When C₁₂H₂₄AgI₃S₆ (No. 12) is calculated with r2SCAN + spin-orbit coupling, the r²SCAN bandgap including SOC is 1.21 eV.

We ran r2SCAN+U+rVV10 on InGa₂TiBr₆ (No. 2) and found that its formation energy relative to the convex hull is 91 meV/atom and its density is 4.68 g/cm^3.

When Na₂Ni(C₅O₅)₂·6H₂O (No. 2) is calculated with r2SCAN+U+rVV10, the bulk modulus B is 27 GPa.

We ran r2SCAN meta-GGA on CaMg2Pd2 (P4/mbm) (remark: metallic, and in good metals electrons carry most of the heat) and found that its Pugh's ductility index (B/G) is 2.68, its speed of longitudinal sound waves is 4.46 km s⁻¹, its transverse acoustic velocity is 2.22 km s⁻¹, its Debye-averaged speed of sound is 2.50 km s⁻¹, its characteristic Debye temperature Θ is 278 K and its minimum phonon thermal conductivity is 0.69 W m-1 K-1.

We ran r2SCAN meta-GGA on YHf₂Sn (No. 63) and found that its saturation magnetization is 0.016 T and its spin polarization ratio at the Fermi level is 46 %.

We ran r2SCAN meta-GGA on NiAlSi (No. 166) and found that its V/N is 13.8 Å3/atom.

When LaCeCu₂Bi₂Sb₂ (No. 99) is calculated with r2SCAN+rVV10, the number of 3d electrons per copper atom in filled states is 9.8, the centroid of the occupied Cu 3d PDOS (EF = 0) is -3.27 eV, the number of 6s electrons per bismuth atom in filled states is 1.7, the centroid of the occupied Bi 6s PDOS (EF = 0) is -10.87 eV, the number of 6p electrons per bismuth atom in filled states is 3.2 and the centroid of the occupied Bi 6p PDOS (EF = 0) is -2.58 eV.

We ran r2SCAN meta-GGA on B2 ScRu (Pm-3m) (remark: metallic, and in good metals electrons carry most of the heat) and found that its carrier thermal conductivity at 300 K according to the Wiedemann–Franz law is 110 W m-1 K-1, its Pugh's ductility index (B/G) is 2.65, its speed of longitudinal sound waves is 5.54 km s⁻¹, its transverse acoustic velocity is 2.77 km s⁻¹, its Debye-averaged speed of sound is 3.11 km s⁻¹, its characteristic Debye temperature Θ is 365 K and its minimum phonon thermal conductivity is 0.96 W m-1 K-1.

When CsNS₂O₄F₂ (No. 14) is calculated with r2SCAN meta-GGA, the number of 5p electrons per cesium atom in filled states is 6.0, the VBM-referenced center of mass of the occupied Cs 5p partial DOS is -5.02 eV, the number of 2p electrons per nitrogen atom in filled states is 4.2, the VBM-referenced center of mass of the occupied N 2p partial DOS is -2.55 eV, the number of 3p electrons per sulfur atom in filled states is 1.4 and the VBM-referenced center of mass of the occupied S 3p partial DOS is -6.49 eV.

When KSmP₂S₆ (No. 4) is calculated with HSE06 hybrid DFT (remark: 4f levels left out), the calculated smallest direct gap is 3.61 eV.

When LaCuSnS₃ (No. 11) is calculated with HSE06 hybrid DFT, the calculated energy band gap is 1.88 eV.

When BaZnOTe (No. 156) is calculated with r2SCAN+rVV10, the V/N is 25.2 Å3/atom.

When Gd₂W₂O₇ (No. 88) is calculated with r2SCAN+U, the first-neighbor distance r(W–O) is 2.02 Å and the first-neighbor distance r(Gd–O) is 2.25 Å.

We ran r2SCAN meta-GGA on Sr₂ZnO₃ (No. 71) and found that its ΔEf is -2.45 eV atom⁻¹.

We ran r2SCAN meta-GGA on MgMn₃C (No. 99) and found that its shear modulus is 73.3 GPa, its Young modulus is 175 GPa, its Poisson ratio is 0.19, its density is 4.99 g/cm^3, its B is 93.9 GPa and its A^U is 0.02.

We ran r2SCAN meta-GGA on BaPt₂SnSb (No. 129) and found that its Fermi-level DOS including spin-orbit effects is 0.45 per eV per atom.

When Na₄Ga₃Ge₃O₁₂Br sodalite is calculated with r2SCAN meta-GGA, the EFG Vzz (Na) is 0.09 ×10²¹ V/m², the η of the EFG at Na is 0.00, the magnitude of CQ(Na) is 0.225 MHz, the highest nuclear quadrupole resonance frequency of sodium is 0.113 MHz, the EFG Vzz (Ga) is -0.32 ×10²¹ V/m² and the η of the EFG at Ga is 0.00.

When AgIn8Ga2 (Immm) is calculated with r2SCAN meta-GGA, the width of the hyperbolic region is 0.00 eV and the average interband ε₂ between 800 and 2500 nm is 88.

When S2O6I2F2 (P212121) is calculated with r2SCAN + spin-orbit coupling, the spin-splitting energy ΔE (VB) is 9 meV, the k-linear spin-splitting coefficient of the valence band is 0.06 eV Å, the spin splitting of the conduction band is 77 meV and the spin-splitting coefficient αCB is 0.30 eV Å.

We ran r2SCAN+rVV10 on BaAg₂SiTeS₃ (No. 1) and found that its Bader volume averaged over Ag sites is 21.4 Å3, its Bader volume averaged over Ba sites is 26.8 Å3, its Bader volume averaged over Si sites is 7.5 Å3, its Bader volume averaged over Te sites is 36.5 Å3 and its Bader volume averaged over S sites is 28.2 Å3.

When La₃PtSb (No. 62) is calculated with r2SCAN+rVV10, the intraband plasma frequency is 1.28 eV, the RMS Fermi velocity is 1.76 ×10⁵ m/s, the figure of merit ρ0λ is 57.7 ×10⁻¹⁶ Ω m², the minimum plasma energy ħω_p is 1.19 eV, the largest principal plasma frequency is 1.37 eV and the resistivity–mean free path product along the best axis is 50.8 ×10⁻¹⁶ Ω m².

We ran HSE06 hybrid DFT on CaLaAgSn (F-43m) and found that its calculated energy band gap is 0.00 eV.

When Y₃NiAu (No. 12) is calculated with r2SCAN meta-GGA, the intraband plasma frequency is 2.74 eV, the RMS Fermi velocity is 2.72 ×10⁵ m/s, the figure of merit ρ0λ is 19.5 ×10⁻¹⁶ Ω m², the minimum plasma energy ħω_p is 2.27 eV, the largest principal plasma frequency is 3.25 eV and the resistivity–mean free path product along the best axis is 15.5 ×10⁻¹⁶ Ω m².

When CaPdGa₂Al (No. 44) is calculated with r2SCAN meta-GGA, the number of 3p electrons per aluminum atom in filled states is 2.1 and the centroid of the occupied Al 3p PDOS (EF = 0) is -3.41 eV.

When NaV3O6(SO4)2 (R32) is calculated with r2SCAN meta-GGA, the n-type DOS effective mass is 6.2 m_e, the CB effective density of states at 300 K is 3.9e+20 cm⁻³, the CB1–CB2 separation is 0.07 eV, the hole effective mass is 4.2 m_e, the hole DOS mass mdh is 13 m_e and the effective valence band density of states (300 K) is 1.2e+21 cm⁻³.

We ran r2SCAN+U on Cr2SnGeO8 (C2/m) and found that its magnitude of the spin contribution to the chromium magnetic moment in the presence of SOC is 1.80 Bohr magnetons and its total ms (with SOC) is 4.00 μB per formula unit.

We ran r2SCAN meta-GGA on Ir2AgZn9 (P4/mmm) and found that its number of 5d electrons per iridium atom in filled states is 8.6, its centroid of the occupied Ir 5d PDOS (EF = 0) is -2.78 eV, its number of 4d electrons per silver atom in filled states is 9.9, its centroid of the occupied Ag 4d PDOS (EF = 0) is -5.72 eV, its number of 3d electrons per zinc atom in filled states is 10 and its centroid of the occupied Zn 3d PDOS (EF = 0) is -7.87 eV.

We ran r2SCAN+rVV10 on Tl2SmHoS4 (P2/m) and found that its mh* (⊥ ab plane) is 0.20 m_e, its b-axis hole effective mass is 0.57 m_e and its hole effective mass along the a axis is 0.57 m_e.

We ran r2SCAN+rVV10 on LiSrBrCl₂ (No. 11) and found that its EFG Vzz (Li) is -0.085 ×10²¹ V/m², its η of the EFG at Li is 0.79, its magnitude of CQ(Li) is 0.082 MHz, its highest nuclear quadrupole resonance frequency of lithium is 0.045 MHz, its EFG Vzz (Sr) is -1.60 ×10²¹ V/m² and its η of the EFG at Sr is 0.32.

We ran r2SCAN meta-GGA on Zr₄Ru₃Cu (No. 47) and found that its orbital-resolved DOS at EF for Zr 4d (eV⁻¹ per Zr atom) is 0.53, its orbital-resolved DOS at EF for Ru 4d (eV⁻¹ per Ru atom) is 0.24 and its orbital-resolved DOS at EF for Cu 3d (eV⁻¹ per Cu atom) is 0.21.

When Cs₂KCeBr₆ (No. 225) is calculated with r2SCAN+U shifted to the HSE06 gap, the direct absorption edge (α = 10 μm⁻¹) is 7.27 eV, the α_direct at λ = 589 nm is 0.00 per μm and the ideal PCE at 0.5 μm absorber thickness (direct transitions only) is 0.0 %.

When RbPb₃Br₇ (No. 12) is calculated with r2SCAN+rVV10, the energy separation between the two highest valence bands is 0.11 eV.